[r2SCAN+U+rVV10] NH₄Fe(HCO₂)Cl₂ in #15: net spin moment = 0.3 Bohr magnetons per atom
[r2SCAN+U] monoclinic FeAsO₄ in #14: net spin moment = 0.0 Bohr magnetons per atom
[DFT (r2SCAN)] silver aluminum fluoride (Ag₆AlF₁₂) in #148: net spin moment = 0.2 Bohr magnetons per atom
[DFT (r2SCAN)] calcium copper oxide (CaCuO₂) in #63: net spin moment = 0.0 Bohr magnetons per atom